1. monoclinic HfO2 [P21/c], interstitial Ni, net spin 1 μB at charge +3 and 0 μB at charge +2: HISS mass-weighted displacement ΔQ between the charge states (+3/+2) 2.21 amu^½ Å, largest displacement of an atom between the charge states (+3/+2) 0.15 Å
2. amorphous In-Zn mixed oxide with a molar In-to-Zn ratio of 2:1, O atom (bonded to 2 In and 2 Zn; 3.15 Å from the defect) at interstitial H (charge -1; as H on metal; nearest metals In at 1.8 Å, In at 1.9 Å, Zn at 2.9 Å, In at 3.0 Å and In at 3.2 Å): HSE06 on r2SCAN geometries (remark: such values missed their lab check; a learned potential made the glass; usually not the lowest form at this charge) quadrupole coupling C_Q of ¹⁷O -2.43 MHz
3. beta-Si3N4 [P63/m], C on N's site next to Si on N's site, charge +1, spin 1/2, on the N site with 3 Si at a mean 1.73 Å and the N site with 3 Si at a mean 1.73 Å, about C1 symmetry, nucleus: Si with 3 N at 1.71 to 1.72 Å and 1 Si at 2.21 Å, 2.21 Å from the atom with the most spin: PBEsol on HSE06 geometries (remark: this charge is never the stable one) net spin on the atom (in its Voronoi cell) 0.030 electrons
4. OH on Se's site in free-standing monolayer SnSe (puckered): rev-vdW-DF2 (remark: a carrier spreads over the cell; a lower bound, as the guest's own compounds aren't counted; not checked against measurements) formation energy when neutral (Sn-rich, with O from O2 gas and H from H2 gas) -1.66 eV, formation energy when neutral (Se-rich, with O from O2 gas and H from H2 gas) -0.97 eV
5. uncovered, distorted (100) face of TaN in its cubic phase, C atom (in CF2; bonded to 2 F, and to 2 Ta of the surface) of reacted CF3 (split into CF2 (on Ta) and F (on Ta)), adsorption density 0.65 nm⁻²: RPBE ΔSCF on r2SCAN+rVV10 geometries (remark: its lab check passed, but had no case like this; the thin slab distorts; the surface is metastable, as it has a lower form; the slab is probably too thin, so it may be 0.4 eV off; other products may be lower) core-level C 1s binding energy (from the Fermi level, calibrated to one measured line) 285.90 eV
6. amorphous InGaZnO4, one Ar atom, at one cell's lowest site, centred 1.12 Å from the nearest atom of the undisturbed glass, closest contact Ar to O 2.69 Å, at rest: r2SCAN+rVV10 (remark: a learned potential made the glass; bonds of the glass change) harmonic wavenumber of the guest with the glass held still (highest mode) 210 cm-1, harmonic wavenumber of the guest with the glass held still (2nd highest mode) 180 cm-1, harmonic wavenumber of the guest with the glass held still (3rd highest mode) 110 cm-1
7. clean rutile SnO<sub>2</sub> (110) surface, ordered monolayer of the phosphonic acid C8H19O3P (R-PO(OH)2 → RPO3H* + H*, R = octyl, H* on a surface anion), coverage 4.66 molecules nm⁻², 2 per surface cell: rev-vdW-DF2 (remark: sensitive to the slab's thickness; not every molecule is bonded to the surface; a proton has passed between the heads, so the equation gives their average form) number of gauche bonds in the tails 0 per cell, mean number of bonds to the surface 1 per molecule, mean bond length from the molecule's O to the surface's Sn 2.09 Å
8. amorphous In-Zn mixed oxide with a molar In-to-Zn ratio of 1:5, O atom (bonded to 4 Zn; 3.22 Å from the defect) at an O vacancy (charge +2; the missing O was bonded to 4 Zn; nearest metals Zn at 2.0 Å, Zn at 2.1 Å, Zn at 2.3 Å, Zn at 2.5 Å and Zn at 3.3 Å): r²SCAN (remark: not checked against measurements; a learned potential made the glass; includes a lasting rearrangement of the glass; without the cell's charged background, about 0.2 eV higher per unit of positive charge; with the core hole its sign may differ) initial-state O 1s binding-energy shift (relative to its element's mean in the defect-free film) 0.62 eV, initial-state O 1s binding-energy shift (relative to the same atom without the defect) 0.31 eV
9. atomic B adlayer on Ir(100), periodic surface cell of 1.19 square nanometres: rev-vdW-DF2 (remark: lies above a mixture of thinner and denser layers in rev-vdW-DF2) mean formation energy per adsorbate (10.1 per nm², against BH3(g) and H2(g)) -1.98 eV
10. Pd<sub>2</sub>Si [P-62m, #189], Ti<sub>i</sub> migration: PBEsol on r2SCAN geometries (remark: not checked against measurements) migration barrier (along [001]) 2.60 eV, upper bound on the migration barrier (in all three dimensions) 3.77 eV, solution energy at the highest saddle (against bulk Ti) 2.82 eV
11. step in which adsorbed CHCHCHCHCO and adsorbed O react to give adsorbed CCHCHCHCO and adsorbed OH on Pt(111): harmonic transition-state theory on rev-vdW-DF2 (remark: this method missed its lab check on barriers) log10 of the forward rate constant in s⁻¹ (200 °C, per site at unit coverages) -1.3, log10 of the forward rate constant in s⁻¹ (300 °C, per site at unit coverages) 1.3, log10 of the forward rate constant in s⁻¹ (400 °C, per site at unit coverages) 3.1, log10 of the backward rate constant in s⁻¹ (300 °C, per site at unit coverages) 0.8
12. amorphous In-Ga mixed oxide with a molar In-to-Ga ratio of 1:5, In atom (bonded to 6 O at 2.08 to 2.34 Å), quenched, defect-free, sample ID 8: LAK on r2SCAN geometries (remark: such values missed their lab check, which had only other elements; a learned potential made the glass) quadrupole coupling C_Q of ¹¹⁵In 234 MHz
13. TS2 of Si–Ge bond oxidation by HO<sub>2</sub>⁻(aq), SiF<sub>3</sub>–Ge(GeH<sub>3</sub>)<sub>3</sub> model cluster of SiGe, 3 further explicit waters, etchant at 1 mol/L, multistep oxidation; at this point: Ge-O forms, Si-Ge breaks, O-O breaks and H transfer: B3LYP-D4/C-PCM Si-Ge distance (bond to the leaving group) 2.543 Å, magnitude of the imaginary frequency 422 cm-1
14. SiH<sub>2</sub>Cl<sub>2</sub>* → SiHCl<sub>2</sub>* + H* on W-precovered, Si-terminated tetragonal WSi<sub>2</sub>(112) (18.5 W/nm²), periodic surface cell of 1.24 square nanometres: harmonic transition-state theory on r2SCAN+rVV10//rev-vdW-DF2 (remark: the same calculation in rev-vdW-DF2 missed its lab check on clean surfaces' barriers; the surface itself rearranges; an adsorbed state may be short-lived; it may split as it lands; the layer is metastable; only an estimate, as no saddle converged; may be too fast, as any rise to the separated fragments isn't counted; a reactant or product has no intact minimum; further bonds break past the saddle) log10 of the forward rate constant in s⁻¹ (200 °C) 13.0, log10 of the forward rate constant in s⁻¹ (300 °C) 13.1, log10 of the forward rate constant in s⁻¹ (400 °C) 13.1
15. ZrO2 [P42/nmc], interstitial Fe: DD-RSH-CAM (remark: a lower state may be missing; less sure for a partly filled d or f shell; this method missed its lab check) transition level above valence band (+1/-2) 6.11 eV, transition level below conduction band (+1/-2) 0.52 eV
16. a-In–Ga–Zn–O with cation ratio In:Ga:Zn = 2:3:1, Ga atom (neighbours O at 1.82, 1.85, 1.88 and 1.89 Å; nearest metal Ga at 2.79 Å), quenched, defect-free, sample ID 7: r2SCAN ΔSCF (remark: not checked against measurements; a learned potential made the glass) core-level Ga 2p binding-energy shift (relative to its element's mean in the defect-free film) -0.46 eV